Computed values

DFT (PBEsol) gives Au<sub>3</sub>In<sub>3</sub>N<sub>2</sub>Sb<sub>2</sub> (P4mm) (under 0.5 GPa) a change in volume of -0.763 %.